Calculated properties

MoS2, As substituting for S in a sheet, 1 in 24; r2SCAN meta-GGA; vacuum work function 6.05 eV
(001)-oriented Co3 Se4 surface (C2/m, no. 12), 10.7 Å thick film; GGA-PBE; vacuum work function 5.01 eV
(110)-oriented L21 FeCo2Ge surface, 8.0 Å thick film; GGA-PBE; vacuum work function 4.54 eV
Hf1 Se4 Ta1, freestanding sheet; GGA-PBEsol; vacuum work function 4.88 eV